Calculated properties

According to DFT-LDA, a (1 0 0)-oriented Fe4CoPdNi2 surface [I4mm, No. 107] (thickness t = 9.0 Å) has a work function of 4.60 eV.
According to HSE06 hybrid DFT, the point defect Pb_Sb in RhSbSe [P213, No. 198] (site fraction 1/16) (remark: doubtful: it includes the strain energy of another functional's geometry) has a substitution energy of 1.52 eV.
At the DFT (PBEsol) level, the point defect Cd_In (site 1 of 5) in In5GaPSb5 [Cm, No. 8] (site fraction 1/15) shows a substitution energy of 0.40 eV.
According to DFT (PBEsol), a (100) film of CaMgBi (about 9 Å thick (on the ordered crystal's own axes), with Ba for the outermost Ca) has a mean distance to the nearest neighbour of 3.146 Å, a height between the outermost atoms of 7.542 Å and a distance from a replaced site to the nearest atom of the rest of the film of 3.384 Å.
According to r2SCAN meta-GGA, Ba5Zn4Cd2 [Amm2] has a volume of 32.6 Å³/atom.
According to r2SCAN meta-GGA, the point defect Fe_In in B1 InP (dopant: Fe, 12.5%) has a lattice constant a of 5.440 Å, a mean distance from the doped site to its 6 nearest neighbours of 2.568 Å and a change in volume per atom of -2.901 %.
According to HSE06 hybrid DFT, a (0 1 0)-oriented Rb2P2MnS6 surface [P21/c, No. 14] (thickness t = 12.2 Å) has a surface energy of 0.12 J/m2.
At the DFT (PBEsol) level, a (1 0 0)-oriented AgCd2AlSe4 surface [I-42m, No. 121] (thickness t = 12.0 Å) shows an electron affinity of 4.94 eV.
At the r2SCAN meta-GGA level, the point defect v_As^{×} (site 2 of 5) in ordered InP0.375As0.625 [P3m1, No. 156] (supercell of 48 atoms) shows a calculated widest gap near the Fermi level of 0.291 eV and a calculated gap between filled and empty levels of 0.000 eV.
According to MS0, a (0 1 0)-oriented MnCr2TeO8 surface [Cmmm, No. 65] (thickness t = 9.6 Å) (remark: not the ground state) has a density of states within about 0.2 eV of the Fermi level of 0.093 states/eV per atom, a spin polarisation near the Fermi level of 97.43 % and a largest spin moment on one atom of 3.087 μB.
According to HSE06 hybrid DFT, the point defect v_Rh^{×} in ZrRhNiIn [F-43m, No. 216] (supercell of 32 atoms) has a density of states within about 0.4 eV of the Fermi level of 0.564 states/eV per atom.
According to HSE06 hybrid DFT, the (11-20) surface of BeZn3S2Se2 [R3m] (9.5 Å film) has a mean distance to the nearest neighbour of 2.256 Å, a distance between the film's outermost nuclei of 8.393 Å and a shortest distance between two atoms of 2.004 Å.
According to DFT (PBEsol), Na5HCl4 [C2/m] has a formation energy of -1.51 eV/atom.
According to HSE06 hybrid DFT, a (100) film of ScCoC2 (about 12 Å thick, with Ir for the outermost Co) has a work function of 4.29 eV.
At the PET-OMat-S (machine-learned potential) level, a neutral Pd vacancy (site 2 of 5) in Mg3Pd12Al [P4/mmm] (32-atom cell, from the pure elements) shows a formation energy of 0.93 eV.
According to r2SCAN+SOC, the (11-20) surface of TiZnGa [P-6m2] (12.5 Å film) has a surface energy of 1.55 J/m2.